Computed values

| Crystal | Space group | Case | Functional | Remark | Substitution energy [eV] |
|---|---|---|---|---|---|
| Hf2TiCN2 | I4mm, No. 107 | Sn substituting for Ti, 1/5 substitution | PBE | doubtful: it includes the strain energy of another functional's geometry | 6.2 |
| Ag3Cl2Br | Immm, No. 71 | Cu substituting for Ag (site 1 of 2), 1/15 substitution | PBE | - | 0.2 |